{"compound": "TiSnS4", "system": "sheet, +1.5% biaxial strain in its plane", "method": "PBE", "elastic strain energy [meV per atom]": 3.969, "average in-plane stress (tensile positive) [N/m]": 1.135}